Relaxed structures from a DFT study of the ligand transfer Cl* + SiI(CH3)3 → I* + SiCl(CH3)3, which hands I to a top Mg atom (originally bonded to 5 Cl) on MgCl2(10-14)

They can include metastable forms and reference structures, such as a clean host or a free molecule. Learned potentials proposed many of the starting structures, and made any amorphous part.

A slab (C3Cl48H9IMg24Si), relaxed in r2SCAN+rVV10 with the first 18 atoms held:
86
Lattice="13.0282 0 0 -5.1109 11.9838 0 0 0 27.5" pbc="T T F"
Cl 9.892 1.832 6.002
Cl 6.869 3.83 6.003
Cl 3.846 5.826 6.003
Cl 0.823 7.823 6.002
Cl -2.2 9.82 6
Cl 7.805 11.818 6
Cl 5.068 1.102 6.438
Cl 2.045 3.099 6.439
Cl -0.978 5.096 6.438
Cl 9.027 7.093 6.437
Cl 6.004 9.091 6.437
Cl 2.981 11.088 6.437
Mg 7.574 1.609 6.532
Mg 4.551 3.606 6.533
Mg 1.528 5.603 6.533
Mg -1.496 7.6 6.531
Mg 8.51 9.597 6.531
Mg 5.486 11.595 6.531
Mg 4.958 0.938 8.918
Mg 1.926 2.928 8.922
Mg -1.089 4.924 8.925
Mg 8.919 6.923 8.918
Mg 5.898 8.932 8.917
Mg 2.874 10.927 8.919
Cl 2.505 0.509 8.97
Cl 7.432 1.393 8.959
Cl -0.524 2.505 8.988
Cl 4.401 3.387 8.957
Cl 9.491 4.496 8.971
Cl 1.381 5.382 8.959
Cl 6.466 6.51 8.961
Cl -1.639 7.378 8.957
Cl 3.446 8.505 8.966
Cl 8.37 9.379 8.956
Cl 0.419 10.501 8.968
Cl 5.345 11.382 8.958
Cl 4.891 0.844 11.434
Cl 1.868 2.836 11.441
Cl 6.938 3.97 11.411
Cl -1.155 4.836 11.448
Cl 3.932 5.965 11.433
Cl 8.858 6.825 11.431
Cl 0.909 7.958 11.438
Cl 5.837 8.834 11.434
Cl 2.81 10.829 11.433
Mg 2.442 0.418 11.486
Mg -0.594 2.406 11.518
Mg 9.421 4.382 11.483
Mg 6.408 6.415 11.474
Mg 3.386 8.417 11.481
Cl -2.109 9.944 11.45
Mg 0.363 10.413 11.482
Cl 7.9 11.939 11.451
Cl 9.988 1.959 11.554
Mg 6.777 3.71 13.822
Mg 3.791 5.743 13.849
Mg 0.769 7.743 13.851
Mg -2.257 9.739 13.869
Mg 7.736 11.715 13.87
Cl 2.342 0.24 13.976
Cl -0.644 2.229 14.004
Cl 9.265 4.277 13.964
Cl 6.286 6.235 13.962
Cl 3.27 8.241 13.972
Cl 0.251 10.232 13.972
Mg 9.838 1.769 14.08
Cl 7.445 1.47 14.202
Cl 5.418 11.456 14.326
Cl 4.467 3.524 14.412
Cl 1.466 5.515 14.356
Cl -1.548 7.518 14.439
Cl 8.462 9.498 14.43
H -1.111 4.76 15.752
H 9.025 5.703 16.329
C -0.923 4.785 16.826
H -0.126 4.074 17.047
I 9.869 2.081 17.149
H -0.566 5.79 17.071
C 9.17 5.585 17.403
Si 10.567 4.424 17.789
H 9.414 6.57 17.813
H 8.232 5.257 17.855
C 10.87 4.317 19.621
H -1.389 3.582 19.86
H -1.823 5.292 19.987
H 9.96 4.051 20.162

A slab (C3Cl48H9IMg24Si), relaxed in r2SCAN+rVV10 with the first 18 atoms held:
86
Lattice="13.0282 0 0 -5.1109 11.9838 0 0 0 27.5" pbc="T T F"
Cl 9.892 1.832 6.002
Cl 6.869 3.83 6.003
Cl 3.846 5.826 6.003
Cl 0.823 7.823 6.002
Cl -2.2 9.82 6
Cl 7.805 11.818 6
Cl 5.068 1.102 6.438
Cl 2.045 3.099 6.439
Cl -0.978 5.096 6.438
Cl 9.027 7.093 6.437
Cl 6.004 9.091 6.437
Cl 2.981 11.088 6.437
Mg 7.574 1.609 6.532
Mg 4.551 3.606 6.533
Mg 1.528 5.603 6.533
Mg -1.496 7.6 6.531
Mg 8.51 9.597 6.531
Mg 5.486 11.595 6.531
Mg 4.962 0.936 8.916
Mg 1.929 2.93 8.92
Mg -1.091 4.927 8.926
Mg 8.917 6.919 8.92
Mg 5.895 8.926 8.916
Mg 2.872 10.923 8.919
Cl 2.512 0.509 8.96
Cl 7.433 1.389 8.959
Cl -0.523 2.508 8.98
Cl 4.404 3.387 8.958
Cl 9.49 4.5 8.984
Cl 1.38 5.383 8.959
Cl 6.464 6.505 8.964
Cl -1.641 7.379 8.958
Cl 3.442 8.5 8.969
Cl 8.367 9.374 8.956
Cl 0.42 10.496 8.969
Cl 5.342 11.377 8.959
Cl 4.896 0.837 11.432
Cl 1.87 2.834 11.435
Cl 6.943 3.971 11.42
Cl 3.921 5.958 11.439
Cl 8.853 6.829 11.441
Cl 0.907 7.949 11.444
Cl 5.83 8.826 11.434
Cl -2.108 9.938 11.445
Cl 2.805 10.821 11.436
Cl 7.912 11.937 11.409
Mg 2.451 0.416 11.473
Cl 9.983 1.971 11.532
Mg -0.594 2.405 11.503
Mg 9.425 4.396 11.512
Cl -1.15 4.836 11.452
Mg 6.401 6.41 11.478
Mg 3.38 8.409 11.485
Mg 0.36 10.404 11.486
Mg 6.788 3.718 13.831
Mg 7.748 11.71 13.818
Mg 3.773 5.718 13.854
Mg 0.748 7.714 13.856
Mg -2.265 9.719 13.864
Cl 2.343 0.23 13.957
Mg 9.832 1.741 14.04
Cl -0.65 2.198 13.985
Cl 9.262 4.258 14.002
Cl 6.264 6.234 13.964
Cl 3.254 8.228 13.986
Cl 0.246 10.218 13.982
Cl 5.403 11.405 14.145
Cl 7.437 1.46 14.18
Cl 4.475 3.504 14.409
Cl 1.453 5.494 14.385
Cl -1.566 7.497 14.405
Cl 8.449 9.508 14.444
H 3.037 10.977 15.837
H 5.921 10.344 16.753
C 2.762 11.122 16.882
H 1.928 11.824 16.919
I 10.047 1.982 17.081
H 2.421 10.161 17.28
C 5.663 10.559 17.791
Si 4.197 11.691 17.906
H 5.415 9.612 18.28
H 6.538 10.977 18.291
C 8.825 0.02 19.675
H 8.009 0.739 19.748
H 3.381 11.065 20.128
H 9.666 0.396 20.26

A slab (C3Cl48H9IMg24Si), relaxed in r2SCAN+rVV10 with the first 18 atoms held:
86
Lattice="13.0282 0 0 -5.1109 11.9838 0 0 0 27.5" pbc="T T F"
Cl 9.892 1.832 6.002
Cl 6.869 3.83 6.003
Cl 3.846 5.826 6.003
Cl 0.823 7.823 6.002
Cl -2.2 9.82 6
Cl 7.805 11.818 6
Cl 5.068 1.102 6.438
Cl 2.045 3.099 6.439
Cl -0.978 5.096 6.438
Cl 9.027 7.093 6.437
Cl 6.004 9.091 6.437
Cl 2.981 11.088 6.437
Mg 7.574 1.609 6.532
Mg 4.551 3.606 6.533
Mg 1.528 5.603 6.533
Mg -1.496 7.6 6.531
Mg 8.51 9.597 6.531
Mg 5.486 11.595 6.531
Mg 4.959 0.936 8.916
Mg 1.929 2.93 8.922
Mg -1.089 4.926 8.927
Mg 8.918 6.921 8.919
Mg 5.894 8.929 8.915
Mg 2.871 10.923 8.918
Cl 2.509 0.51 8.966
Cl 7.431 1.39 8.96
Cl -0.521 2.508 8.987
Cl 4.402 3.386 8.958
Cl 9.492 4.5 8.98
Cl 1.382 5.383 8.959
Cl 6.464 6.508 8.96
Cl -1.64 7.379 8.958
Cl 3.442 8.499 8.969
Cl 8.367 9.376 8.956
Cl 0.419 10.497 8.967
Cl 5.341 11.379 8.958
Cl 4.892 0.838 11.433
Cl 1.871 2.835 11.444
Cl 6.939 3.976 11.407
Cl 3.922 5.956 11.447
Cl 8.854 6.83 11.436
Cl 0.907 7.949 11.446
Cl 5.83 8.83 11.431
Cl -2.107 9.939 11.443
Cl 2.804 10.821 11.434
Cl 7.909 11.942 11.423
Mg 2.447 0.415 11.48
Cl 9.989 1.97 11.53
Mg -0.591 2.409 11.515
Mg 9.425 4.395 11.503
Cl -1.149 4.838 11.454
Mg 6.402 6.416 11.473
Mg 3.381 8.409 11.485
Mg 0.361 10.405 11.483
Mg 6.796 3.734 13.816
Mg 7.737 11.699 13.835
Mg 3.785 5.729 13.867
Mg 0.757 7.714 13.86
Mg -2.267 9.714 13.86
Cl 2.34 0.225 13.967
Mg 9.831 1.735 14.037
Cl -0.66 2.201 14.006
Cl 9.257 4.259 13.986
Cl 6.274 6.245 13.958
Cl 3.257 8.234 13.981
Cl 0.245 10.223 13.981
Cl 7.429 1.454 14.118
Cl 5.404 11.406 14.18
Cl 4.499 3.517 14.45
Cl 1.467 5.5 14.41
Cl -1.556 7.499 14.411
Cl 8.451 9.49 14.416
H 2.76 11.101 15.773
H 6.224 1.568 16.704
H 3.997 10.404 16.823
C 3.021 10.89 16.81
I 9.922 2.007 17.078
H 2.28 10.188 17.209
C 6.489 1.357 17.74
Si 8.095 0.435 17.856
H 5.696 0.737 18.169
H 6.518 2.296 18.295
C 8.558 0.083 19.623
H 4.424 11.586 19.692
H 2.706 11.395 20.065
H 8.584 0.996 20.22

A slab (Cl47IMg24), relaxed in r2SCAN+rVV10 with the first 18 atoms held:
72
Lattice="13.0282 0 0 -5.1109 11.9838 0 0 0 27.5" pbc="T T F"
Cl 9.892 1.832 6.002
Cl 6.869 3.83 6.003
Cl 3.846 5.826 6.003
Cl 0.823 7.823 6.002
Cl -2.2 9.82 6
Cl 7.805 11.818 6
Cl 5.068 1.102 6.438
Cl 2.045 3.099 6.439
Cl -0.978 5.096 6.438
Cl 9.027 7.093 6.437
Cl 6.004 9.091 6.437
Cl 2.981 11.088 6.437
Mg 7.574 1.609 6.532
Mg 4.551 3.606 6.533
Mg 1.528 5.603 6.533
Mg -1.496 7.6 6.531
Mg 8.51 9.597 6.531
Mg 5.486 11.595 6.531
Mg 4.963 0.941 8.918
Mg 1.936 2.934 8.92
Mg -1.094 4.923 8.922
Mg 8.913 6.919 8.922
Mg 5.895 8.925 8.919
Mg 2.874 10.928 8.918
Cl 2.513 0.515 8.967
Cl 7.434 1.396 8.959
Cl -0.518 2.504 8.979
Cl 4.41 3.391 8.959
Cl 9.481 4.494 8.989
Cl 1.38 5.383 8.958
Cl 6.463 6.5 8.978
Cl -1.645 7.374 8.958
Cl 3.443 8.508 8.967
Cl 8.365 9.375 8.956
Cl 0.422 10.503 8.959
Cl 5.345 11.38 8.957
Cl 4.905 0.838 11.436
Cl 1.88 2.842 11.436
Cl -1.152 4.828 11.441
Cl 3.929 5.974 11.443
Cl 8.85 6.828 11.44
Cl 0.91 7.952 11.424
Cl 5.832 8.839 11.435
Cl -2.115 9.949 11.424
Cl 2.802 10.835 11.436
Cl 7.91 11.95 11.441
Mg 2.457 0.421 11.482
Cl 9.983 1.946 11.505
Mg -0.571 2.413 11.498
Cl 6.941 3.957 11.508
Mg 9.418 4.4 11.509
Mg 6.4 6.417 11.498
Mg 3.38 8.42 11.482
Mg 0.352 10.397 11.471
Mg 0.736 7.721 13.845
Mg -2.257 9.696 13.845
Mg 9.937 1.733 13.947
Mg 3.748 5.781 13.865
Mg 7.802 11.702 13.861
Cl 2.359 0.229 13.968
Cl -0.635 2.242 13.994
Mg 6.768 3.834 13.95
Cl 9.315 4.239 13.975
Cl 6.271 6.295 13.996
Cl 3.242 8.257 13.968
Cl 0.225 10.204 13.959
Cl -1.58 7.467 14.348
Cl 5.502 11.449 14.346
Cl 4.418 3.566 14.352
Cl 1.434 5.516 14.381
Cl 8.469 9.471 14.382
I 7.404 1.352 14.981
